Computed values

Within MACE-MPA-0 (machine-learned potential), Au₅Pd₄Sc (space group P-1) is found to have a shear modulus (Hill average) of 42.95 GPa, a Young's modulus (Hill average) of 117.0 GPa, a Poisson's ratio (Hill average) of 0.363, a longitudinal speed of sound in a polycrystal of 3.749 km/s, a transverse speed of sound in a polycrystal of 1.740 km/s and an elastic Debye temperature of 226.7 K.
Zr2Ni2GaSb (space group I-42d) was studied in DFT-PBEsol, where its bulk modulus equals 139 GPa.